Computed values

With r²SCAN, we obtain for a (100)-oriented tetragonal PdAg₃ surface (I4/mmm, #139) a γ_surf of 1.18 J/m^2.
Calculations on the (0001) surface of TlRhGeSeS3 (R-3) with r²SCAN yield a γ_surf of 0.07 J/m^2.
With r²SCAN, we obtain for a (213̄1)-oriented rhombohedral Cu₄Hf₃O₈ surface (R3̄m, #166) (remark: may be polar) a γ_surf of 1.09 J/m^2.
With r²SCAN, we obtain for a (111)-oriented L21 Ni₂MnSn surface a γ_surf of 1.67 J/m^2.
With r²SCAN, we obtain for the (0001) surface of Cu2TiTeS2 (P-3m1) a γ_surf of 0.04 J/m^2.
Calculations on a (110)-oriented cubic ZrOSe surface (P2₁3, #198) with r2SCAN+rVV10 yield a γ_surf of 0.96 J/m^2.
Calculations on a (010)-oriented monoclinic AgMg₈Cd₇Te₁₆ surface (Pm, #6) with r²SCAN yield a γ_surf of 0.30 J/m^2.
With r2SCAN+rVV10, we obtain for a (313̄)-oriented monoclinic Al₃BN₄ surface (Cm, #8) a γ_surf of 2.08 J/m^2.